| Crystal | Symmetry | System | Theory | Remark | Result |
|---|---|---|---|---|---|
| 1T-SnSSe | - | freestanding sheet, layer number N = 1 | PBEsol+D3(BJ) | - | effective mass of electrons 0.32 m_0 |
| InSb3Te6 | R3m | As substituting for Te (site 2 of 6), 1 in 24 | PBE+D3(BJ) | doubtful | density of electronic states g(E) within roughly 0.4 eV on either side of the Fermi level 0.217 states/eV per atom |